Computed values

FeSi3 in Cmcm / r²SCAN / energy of formation: -0.09 eV/atom
Ti3Nb2Mn7 in P-3m1 / r²SCAN / volume: 14.6 Å³/atom
FeAl2Ge in Cmcm / r²SCAN / density: 5.46 g/cm³ / energy above competing phases: 116 meV/atom / cohesive energy: 4.00 eV/atom / states at Fermi level: 0.35 per eV per atom
Cs3Fe3(BO3)4 in P-43m, No. 215 / r²SCAN+U / density: 2.99 g/cm³ / energy above competing phases: 62 meV/atom
RaCN2 in I4/mcm, No. 140, (112) face / r²SCAN / surface energy: 0.46 J/m2
ZrSe2S in P21/m, No. 11 / r²SCAN+rVV10 / energy of formation: -1.29 eV/atom
α-NaVO3 in C2/c / r²SCAN / net moment: 0.00 μB/atom
CaCu4O3 in Pmma, No. 51 / r²SCAN (remark: the magnetic order is undecided) / net moment: 0.00 μB/atom
Cd2(SeO3)(SeO4) in Cm, No. 8, (201) face / r²SCAN / surface energy: 0.35 J/m2
NbNi3Se5 in Pnma, No. 62 / r²SCAN+rVV10 / energy of formation: -0.53 eV/atom
Zn2SnAs2Te in P3m1, No. 156 / r²SCAN+rVV10 / energy of formation: -0.30 eV/atom
La3MoAs5 in P4/nmm, No. 129 / r²SCAN+rVV10 / volume: 25.2 Å³/atom
Ba3IrO5 in Pnma, No. 62 / r²SCAN / net moment: 0.00 μB/atom
PdNbO4 in P21/c, No. 14 / r²SCAN / energy of formation: -1.80 eV/atom
rutile-type palladium(II) fluoride / r²SCAN / net moment: 0.00 μB/atom
Cd5Mn2Fe8Ga6S28 in P1 / r²SCAN / volume: 22.4 Å³/atom
(NH4)2Rb3Al4TaF22 in P1, No. 1 / HSE / energy of formation: -2.75 eV/atom
Cu3PdSbSe5 in P21, No. 4 / r²SCAN+rVV10 / energy of formation: -0.26 eV/atom
Nb13B2N5 in P3, No. 143, (0001) face / r²SCAN / surface energy: 2.63 J/m2
Cu5In3 in Pm, No. 6 / r²SCAN / shear modulus: 31.1 GPa / Young's modulus: 82.9 GPa
YSbSe4 in Pnma, No. 62 / r²SCAN+rVV10 / net moment: 0.00 μB/atom
MgCuSn in F-43m, No. 216 / r²SCAN / energy of formation: -0.19 eV/atom
GeBN2Cl in P3, No. 143 / r²SCAN+rVV10 / density: 2.64 g/cm³ / energy above competing phases: 40 meV/atom / cohesive energy: 5.15 eV/atom
As2O3 (diarsenic trioxide) in R3m, No. 160 / HSE06+D3 / calculated least direct gap: 4.45 eV / density: 3.72 g/cm³ / energy above competing phases: 81 meV/atom; vs lab value: As2O3 (arsenolite, Fd-3m): density = 3.865 g/cm³ (X-ray density); As2O3 (monoclinic, P21/c): band gap = 4.0 eV
rock-salt magnesium sulphide in Fm-3m, No. 225 / r²SCAN / energy of formation: -1.68 eV/atom; vs lab value: formation enthalpy = -84.39 kcal/mol (298 K)
SrMgMo2N4 in P-3m1 / r²SCAN / density: 6.83 g/cm³ / energy above competing phases: 117 meV/atom / cohesive energy: 5.13 eV/atom
Pd3TiO5 in Cmmm, No. 65 / HSE / calculated least direct gap: 1.32 eV / calculated band gap with spin-orbit coupling: 1.08 eV / density: 6.95 g/cm³ / energy above competing phases: 134 meV/atom
LiAt in P63/mmc / r²SCAN+rVV10 / volume: 29.2 Å³/atom
V8B in Cmcm / r²SCAN / net moment: 0.00 μB/atom
Sr2GeO4 (strontium orthogermanate) in P21/m, No. 11 / the learned potential PET-MAD, at its own relaxed structure and not DFT's / volume in a learned potential, at its own relaxed structure: 15.98 Å³ per atom / formation energy in a learned potential, at its own relaxed structures: -2.714 eV per atom / energy above rivals in a learned potential, at its own relaxed structures: 45 meV per atom
TiVN2 in C2/c, No. 15 / r²SCAN / density: 5.68 g/cm³ / energy above competing phases: 27 meV/atom / cohesive energy: 6.35 eV/atom / states at Fermi level: 0.12 per eV per atom
ScVN2 in I41/amd, No. 141 / GGA-PBEsol / volume: 9.7 Å³/atom